{"compound": "BaBO₂(OH)", "space_group": "P2₁/c, No. 14", "method": "r2SCAN meta-GGA", "mean net atomic charge of Ba from Bader analysis [e]": 1.66, "mean net atomic charge of H from Bader analysis [e]": 0.64, "mean net atomic charge of B from Bader analysis [e]": 2.40, "mean net atomic charge of O from Bader analysis [e]": -1.56}